{"formula": "CuAl2-type iron digermanide", "case": "Sn-on-Ge substitution, 1 in 16", "xc": "PBEsol", "substitution energy [eV]": 0.46}